Calculated properties

crystal & case & theory & remark & result \\
\hline
near-interface oxygen vacancy in a-HfO2/a-Al2O3 & site in the amorphous HfO2 film, 0.9 Å off interface 1, bonds to 1 aluminum and 2 hafnium & HISS & one site in one model; a metastable level in HSE06; the defect moves or rebonds away from this site; a nearby site is lower; a lower state of another sort isn't counted; not converged with the cell's size; a lower structure may be missing; the same calculation in HSE06 missed its lab check & defect level (+2/+1) above EV of a-HfO2 5.64 eV \\
near-interface Nb_Hf in an a-HfO2/a-SiO2 stack & within a-HfO2, 0.2 Å beyond interface 2, first shell of 7 O & r2SCAN & one site in one model; the same calculation in HSE06 missed its lab check & defect level (+1/0) above EV of a-HfO2 2.48 eV \\